hexagonal antiperovskite LiBa3N was studied in PBEsol, where its formation energy equals -0.32 eV/atom.
Nb2VSn (Ama2, No. 40) was studied in r2SCAN, where its formation energy equals -0.15 eV/atom.
Within PBE, InGa2Al2Sb5 (R3m, No. 160) is found to have a formation energy of -0.14 eV/atom.
PtAu (P4/mmm, No. 123) was studied in PBE, where its formation energy equals 0.09 eV/atom.